Simulation summary

According to HSE06@PBE, a two-dimensional (2D) nanosheet of ordered In0.5Ga0.5Se (space group P6_3mc, no. 186) (3 layers) (remark: doubtful) has an electron affinity (EA) of 4.66 eV.
According to DFT (r2SCAN), ordered InP0.25As0.75 (space group Cm, no. 8) has a mean interatomic distance between phosphorus and its 4 nearest neighbouring atoms of 2.575 angstrom.
At the HSE03 level, a two-dimensional (2D) nanosheet of CdHgZn2Cl8 (remark: doubtful: it includes the strain energy of another functional's geometry) shows an enthalpy of mixing from the two-dimensional end members CdZnCl4 and HgZnCl4 of the same structure type of 0.604 meV per atom.
At the SevenNet-0+D3(BJ) (machine-learned potential) level, a substitutional P impurity at the Te site (site 2 of 3) in tsumoite (bismuth monotelluride) (1 in 18) shows an energy of substitution of 0.93 eV.
According to HSEsol, the (11-20) facet of LiCrPBr (space group P3m1, no. 156) (5.3 Å film) has a highest spin moment of any atom of 3.541 μB.
At the DFT (LDA) level, a substitutional Sb impurity at the Si site (site 2 of 4) in ordered Sn0.2Si0.8C (space group R3m, no. 160) (1 in 12) shows a calculated energy separation between the highest filled and lowest empty states of 0.000 eV.
At the DFT (r2SCAN) level, the (10-10) facet of Li3Al2GaO6 (space group P31m, no. 157) (4.6 Å film) shows a VBM depth below vacuum of 6.29 eV.
At the DFT-PBE level, As substituting for P in GaPO4 (space group I-4) (1 in 5) shows a lattice parameter a of 5.034 angstrom, a c of 7.522 angstrom, an avg. dopant–NN distance (4 neighbors) of 1.715 angstrom and a per-atom volume change ΔV/V0 of 1.738 %.